Compound & Symmetry & System & Theory & Result \\
\hline
LaSeCl & Pnma, No. 62 & - & MN12-SX & computed smallest direct gap 2.199 eV \\
C$_{5}$H$_{4}$N$_{2}$O$_{2}$ & P2$_{1}$/m, No. 11 & - & DFT-LDA & computed smallest direct gap 2.695 eV \\
phosphorus trifluoride & Ama2, No. 40 & biaxially strained by -0.75% in the (100) plane & r2SCAN+D3(BJ) & computed smallest direct gap 6.309 eV \\
ScAl2N3 & Amm2 & - & DD-RSH-CAM & computed smallest direct gap 3.835 eV \\
CClN & I4mm & - & HSE06+D3 & computed smallest direct gap 7.242 eV \\
TaMnCoAl & F-43m, No. 216 & (110) biaxial strain, ε$_{∥}$ = +2.4%, ε$_{⊥}$ = 0 & HSE & computed smallest direct gap 1.339 eV; energy relative to the unstrained cell 24.69 meV/atom; mean in-plane stress, positive in tension 12.23 GPa \\
Bi$_{2}$Si$_{3}$O$_{9}$ & P6$_{3}$/m, No. 176 & under 8 GPa & HSE & computed smallest direct gap 4.960 eV \\
RbCuF$_{6}$ & R-3m, No. 166 & keeping the RbAgF$_{6}$ lattice & ωB97X & computed smallest direct gap 7.739 eV \\